ordered HgS0.25Se0.5Te0.25 [Pmm2], P on the Se site, substitution level 1/8 by PET-OMat-S (machine-learned potential) → ΔE_sub 1.01 eV
Rh3Te8 [R-3], I on the Te site (4-fold site), substitution level 1/24 by r2SCAN → ΔE_sub 0.73 eV